Calculated properties

MS2 run on HfTa2MoC4 (hafnium tantalum molybdenum carbide) in Pmm2, No. 25 (remark: doubtful: it includes the strain energy of another functional's geometry) finished: E_form = -0.50 eV/atom
optB88-vdW run on BaH2 (barium hydride) in Pnma, No. 62, uniaxial [100] strain of +2.4%, laterally clamped finished: strain energy per atom = 1.651 meV per atom, uniaxial stress σ (positive in tension) = 1.193 GPa
PET-OMAD-S (machine-learned potential) run on Ge3Hf3N8 in R-3m, No. 166 finished: single-crystal elastic constant C44 = 101.2 GPa, Hill-averaged Poisson ratio = 0.260, polycrystalline longitudinal elastic wave velocity vl = 6.554 km s⁻¹, vt (polycrystal) = 3.732 km s⁻¹, θD^el = 545.6 K
PBEsol run on Ni-Ag compound Ni3Ag4 in I4/mmm, No. 139 (remark: doubtful) finished: net magnetic moment μ = 0.14 μB/atom
PBE run on Ti3AlN4 (titanium aluminum nitride) in C2/m, No. 12 finished: mean atomic volume = 9.3 Å³ per atom
revPBE+D3 run on Al3Ga2NP4 in Cm, No. 8, (100) biaxial strain, ε = -0.5% finished: calculated band gap Eg = 1.13 eV
RPBE run on Sc2YN3 in P-3m1 (remark: doubtful: the gap is so narrow that the bands may be crossed or inverted) finished: calculated Eg^dir = 0.781 eV
LDA run on LiBiZr2O6 (lithium bismuth zirconium oxide) in P4/mmm, No. 123 finished: calculated band gap Eg = 1.75 eV